Computed values

crystal	symmetry	theory	calculated smallest valence-to-conduction band separation at the same k-point [eV]	calculated E_g^SOC [eV]
Cd₂CP₂O₆Cl₂·5H₂O	#2	hybrid DFT (HSE06)	5.81	5.64